Simulation summary

When gaseous NbFCl (name: chlorofluoroniobium) is calculated with PBE0-D3(BJ)//ωB97X-D3(BJ) (remark: the doublet is spin-contaminated, so the true gap may differ much), the electronic energy of the S = 1/2 state relative to the S = 3/2 state is 0.61 eV.
We ran r2SCAN-D4//ωB97X-D3(BJ) on gaseous Ru(PH3)⁺ (quartet, cation of: (phosphine)ruthenium) (remark: the doublet is spin-contaminated, so the true gap may differ much) and found that its electronic energy of the S = 1/2 state relative to the S = 3/2 state is 0.59 eV.